r2SCAN ΔSCF run on GaN, germanium–nitrogen defect pair (Ge_Ga–Nᵢ), charge 0, atom: N with 1 N at 1.43 Å and 2 Ga at 1.84 Å, part of the defect (remark: such values missed their lab check) finished: binding-energy shift of the N 1s photoemission peak from its position in the defect-free material = -0.50 eV, initial-state contribution to the N 1s core-level shift relative to the perfect crystal = -0.81 eV, final-state term of the N 1s CLS (referenced to the defect-free bulk) = 0.31 eV
PBEsol ΔSCF on r2SCAN+rVV10 geometries run on pristine p(2×2)-reconstructed Si(100) with buckled dimers, N atom (bonded to H and 2 C, and to Si of the surface) of intact adsorbed HNEt2, adsorption density 0.85 nm⁻² (remark: not checked against measurements) finished: core-level N 1s binding-energy shift (relative to N bonded to H and 2 C in gaseous HNEt2) = 1.48 eV
r2SCAN ΔSCF on r2SCAN+rVV10 geometries run on α-cristobalite SiO2(101) with 4.9 single silanols per nm², N atom (in C8H20MoN3; bonded to C and Mo; accepting an H bond from O; one of 2 alike) of the adsorbed product of the step O-Mo(NtBu)2(NMe2)* + NH3 → O-Mo(NtBu)2(NH2)* + HNMe2 (earlier: Mo(NtBu)2(NMe2)2 binds at O-H and loses NMe2 as HNMe2), coverage 0.61 per nm² (remark: not checked against measurements; the product may have lower forms) finished: core-level N 1s binding-energy shift (relative to N bonded to C and Mo in gaseous Mo(NtBu)2(NMe2)2) = 0.88 eV, initial-state part of the N 1s shift (relative to N bonded to C and Mo in gaseous Mo(NtBu)2(NMe2)2) = 1.28 eV, final-state (screening) part of the N 1s shift (relative to N bonded to C and Mo in gaseous Mo(NtBu)2(NMe2)2) = -0.40 eV
PBEsol ΔSCF on r2SCAN+rVV10 geometries run on (0001) surface of β-Si₃N₄ with NH₂ and NH coverages of 6.0 and 6.0 nm⁻², N atom (in C2H7GaN; bonded to 2 H and Ga; accepting 2 H bonds from N, donating an H bond to N) of the adsorbed product of the step N-GaEt2* + NH3 → N-GaEt(NH2)* + C2H6 (earlier: GaEt3 binds at N-H and loses Et as C2H6), adsorption density 0.67 nm⁻² (remark: not checked against measurements; the product may have lower forms) finished: N 1s CLS relative to N coordinated to 3 H in an isolated NH₃ molecule = -4.21 eV
PBEsol ΔSCF on r2SCAN+rVV10 geometries run on clean (1̄11) face of HfO₂ in the monoclinic phase, N atom (bonded to 2 H and N, and to Hf of the surface; donating an H bond to O) of intact adsorbed N2H4, adsorption density 0.76 nm⁻² (remark: not checked against measurements) finished: N 1s BE shift (reference: N attached to N and 2 H in N₂H₄ vapor) = 0.50 eV
r2SCAN ΔSCF run on AlN, silicon–vacancy defect pair (Si_Al–V_N), charge 0, atom: N with 1 Si at 1.85 Å and 3 Al at 1.91 to 1.93 Å, 1.8 Å from the defect (remark: such values missed their lab check) finished: binding-energy shift of the N 1s photoemission peak from its position in the defect-free material = 0.28 eV, initial-state contribution to the N 1s core-level shift relative to the perfect crystal = 0.53 eV, final-state term of the N 1s CLS (referenced to the defect-free bulk) = -0.25 eV
PBEsol ΔSCF on r2SCAN+rVV10 geometries run on clean Ir(111), N atom (bonded to 2 H and N, and to Ir of the surface; one of 2 alike) of intact adsorbed N2H4, adsorption density 0.98 nm⁻² (remark: not checked against measurements) finished: ΔBE(N 1s) vs. N bonded to 2 H and N in N₂H₄(g) after adding Φ of the adsorbate-free surface = 0.91 eV
RPBE ΔSCF on r2SCAN+rVV10 geometries run on CoSi₂(111) (bare, Si-Co-Si termination), N atom (in C2H8NSi; bonded to 2 C and Si, and to Si of the surface) of reacted SiH3(NMe2) (split into C2H8NSi (on Co and Si) and H (on Co and Si)), adsorption density 0.91 nm⁻² (remark: not checked against measurements; other products may be lower) finished: core-level N 1s binding-energy shift (relative to N bonded to 2 C and Si in gaseous SiH3(NMe2), after adding the adsorbate-free surface's work function) = 0.11 eV
r2SCAN ΔSCF on r2SCAN+rVV10 geometries run on clean Mo(110), N atom (bonded to C and N, and to Mo of the surface) of intact adsorbed 1,2,4-triazole, adsorption density 0.89 nm⁻² (remark: not checked against measurements) finished: core-level N 1s binding-energy shift (relative to N bonded to C and N in gaseous triazole, after adding the adsorbate-free surface's work function) = -2.45 eV, initial-state part of the N 1s shift (relative to N bonded to C and N in gaseous triazole, after adding the adsorbate-free surface's work function) = 1.10 eV, final-state (screening) part of the N 1s shift (relative to N bonded to C and N in gaseous triazole, after adding the adsorbate-free surface's work function) = -3.55 eV
PBEsol ΔSCF on r2SCAN+rVV10 geometries run on pristine (0001) facet of α-phase Al₂O₃, N atom (in C2H6N; bonded to 2 C, and to Al of the surface) of the adsorbed product of the step SiMe3(NMe2) → SiMe3* + NMe2*, adsorption density 0.73 nm⁻² (remark: not checked against measurements; the product may have lower forms) finished: EB(N 1s) − EB(N 1s of N bonded to 2 C and one Si in SiMe3(NMe2) gas) = -2.31 eV
RPBE ΔSCF on r2SCAN+rVV10 geometries run on clean Ru(0001), N atom (in C6H18HfN3; bonded to 2 C and Hf, and to Ru of the surface; one of 2 alike) of the adsorbed product of the step Hf(NMe2)4 → Hf(NMe2)3* + NMe2*, adsorption density 0.99 nm⁻² (remark: not checked against measurements; the product may have lower forms) finished: work-function-corrected N 1s BE shift (adsorbate-free surface Φ added) relative to N bonded to 2 C and Hf in gas-phase TDMAHf = 0.58 eV
r2SCAN ΔSCF on HSE06 geometries run on SiO₂/Si₃N₄ stack, N atom (bonded to 3 Si at 1.71 to 1.77 Å; 1.7 Å from the defect's centre; 5.0 Å into the amorphous Si3N4 from the interface) at a Si dangling bond (backed by three N) (charge +1; 6.4 Å into the amorphous Si3N4 from the interface) in a stack (remark: atoms' shifts narrowly missed their lab check; one small model of the interface) finished: XPS binding-energy shift of N 1s from the same atom's defect-free value = 0.84 eV